[r2SCAN+rVV10] hydrogen-terminated silicon (110) with one Si-H bond per top-layer atom, etch step (*Si)(*SiH)SiF2 + HF(g) + H2O(g) → (*SiH)SiF3 + *SiH + H2O(g) (HF breaking the Si-Si back bond, with H2O as the proton's relay; once the site has reacted with 1 HF), 1.25 nm² supercell: length of the new silicon–fluorine bond in the reaction product = 1.58 Å, length of the new silicon–hydrogen bond in the reaction product = 1.49 Å
[r2SCAN+rVV10] β-Si3N4(0001) with surface group densities of 6.0 nm⁻² for NH2 and 6.0 nm⁻² for NH, etch step (*N)2(*NH)SiF + HF(g) → (*N)2SiF2···*NH2 (HF adding across the Si-N back bond (to *NH); biaxially strained by -4%), 1.38 nm² supercell: length of the new silicon–fluorine bond in the reaction product = 1.70 Å, length of the new nitrogen–hydrogen bond in the reaction product = 1.04 Å
[r2SCAN+rVV10] a-SiO2 (4.1 OH/nm²), etch step (*O)3SiF + PF3(g) → (*O)2SiF2 + *OPF2 (PF3 breaking the Si-O back bond), Si site with initial bond lengths Si-F 1.58 Å and Si-O 1.60, 1.61, 1.63 Å, breaking the 1.63 Å bond, 1.45 nm² cell (remark: one patch of a glass that a learned potential made; one site of one small amorphous model; the reference surface relaxed to a lower form; the surface is metastable, as it has a lower form): length of the new silicon–fluorine bond in the reaction product = 1.58 Å, length of the new oxygen–phosphorus bond in the reaction product = 1.61 Å